crystal  functional  In-H distance (new bond in the first product) [Å]  In-H Mayer bond order (new bond in the first product)  Hirshfeld charge on the In in the first product [e]  H-C distance (new bond in the second product) [Å]  H-C Mayer bond order (new bond in the second product)
gas-phase conversion of InH2(CH3) to InH3 via protonolysis by H2 with release of CH4  ωB97X-D3(BJ)  1.72  0.96  0.45  1.10  1.00